DFT results

| Formula | System | Theory | ⁶⁹Ga quadrupolar coupling constant CQ [MHz] | Spin density integrated over the atom's Voronoi cell [electrons] |
|---|---|---|---|---|
| hexagonal GaN | iron in an interstitial position (Fe_i), charge +3, spin 5/2, about C3v symmetry, nucleus: Ga with 4 N at 1.93 to 2.05 Å, 3.99 Å from the atom with the most spin, mean of 3 alike | r2SCAN on HSE06 geometries | 32.4 | 0.018 |